First-principles data

Crystal  Space group  System  Method  Remark  Result  lab value
Ti2AuAl  I4/mmm  lattice fixed to that of Hf2AuAl  DFT-LDA  -  total magnetic moment per atom 0.00 μ_B/atom  -
TiVN2  R-3m  -  r2SCAN meta-GGA  -  volume per atom 9.1 Å3/atom  -
KBiSTe  Cm  -  HSE06 hybrid DFT  doubtful: a label or description may not fit the structure that was computed  calculated E_g 1.26 eV  -
NbSnPtS6  P3m1  -  rev-vdW-DF2  -  volume per atom 20.4 Å3/atom  -
Ti2Co  I4/mmm  uniaxial [110] strain of -1.2%  GGA-PBEsol  doubtful  total magnetic moment per atom 0.06 μ_B/atom  -
SiCl4  I-43m  pressure: 1.5 GPa  r2SCAN0  -  calculated E_g 8.30 eV  -
CdI2-type HfTe2  -  -1.2% (0001) biaxial strain  rev-vdW-DF2  -  average DOS within approximately ±0.2 eV of the Fermi level 0.303 states/eV per atom; average electron speed at the Fermi level 4.961 10⁵ m/s; strain energy per atom 2.628 meV atom⁻¹; average in-plane stress (σ_xx + σ_yy)/2 (tensile > 0) -1.028 GPa  -
ZnNiO2  Pmmm  -  LDA+U  -  maximum spin magnetic moment on a single atom 1.645 μB  -
YScAl2N4  R3m  -  SevenNet-l3i5 (machine-learned potential)  -  volume per atom 10.7 Å3/atom  -
LuCuHgAs2  P3m1  -  PET-MAD-S 1.6 (machine-learned potential)  -  volume per atom 21.9 Å3/atom  -
IrMn  P4/mmm  +1% (001) biaxial strain  GGA-PBEsol  -  total magnetic moment per atom 0.00 μ_B/atom  -
C7H4BrNS  P21  at 3 GPa  HSE06+D3  -  unit-cell parameter a 3.684 Å; lattice constant b 9.252 Å; lattice parameter c 9.005 Å; ρ 2.327 g cm⁻³; avg. NN distance r_NN 1.252 Å; smallest first-neighbour distance of bromine 1.882 Å  -
La2Te3  Fddd  -  HSE06 hybrid DFT  -  calculated E_g (direct) 1.690 eV  La2Te3 (I-43d): band gap = 1.4 eV
V4SnC2Se  P-6m2  -  WC  -  average DOS within approximately ±0.2 eV of the Fermi level 0.720 states/eV per atom  -
ScGeTe4  Cmc21  at 6 GPa  r2SCAN+rVV10  -  unit-cell parameter a 3.813 Å; lattice constant b 14.97 Å; lattice parameter c 10.85 Å; ρ 6.736 g cm⁻³; avg. NN distance r_NN 2.712 Å; smallest first-neighbour distance of scandium 2.867 Å  -
CrRh2Se4  C2/m  spins up-up-down  r2SCAN meta-GGA  -  total magnetic moment per atom 0.17 μ_B/atom  -